suredaite (PbSnS3): calculated and measured properties

Band gap
- calculated, HSE06+D3: 1.46 eV
- calculated, r²SCAN: 1.34 eV
- calculated, r2SCAN+rVV10: 1.20 eV
- calculated, GGA-PBEsol: 0.78 eV
- calculated, optPBE-vdW: 0.88 eV
- calculated, an optimally tuned hybrid with spin-orbit coupling: 1.62 eV
- calculated, HSE: 1.60 eV
- calculated, HSE06@PBE: 1.73 eV
- calculated, HISS: 1.74 eV
- calculated, GGA-PBE: 1.07 eV
- calculated, LDA: 0.68 eV
- measured: 1.05 eV (orthorhombic)

Density
- calculated, r²SCAN: 5.75 g/cm³
- calculated, GGA-PBEsol: 6.094 g/cm³
- calculated, r2SCAN+rVV10: 5.96 g/cm³
- calculated, GGA-PBE: 5.56 g/cm³
- calculated, HSE06+D3: 6.3 g/cm³
- measured: 6.01 g/cm³ (orthorhombic, calculated from X-ray cell)
- measured: 5.96 g/cm³ (orthorhombic)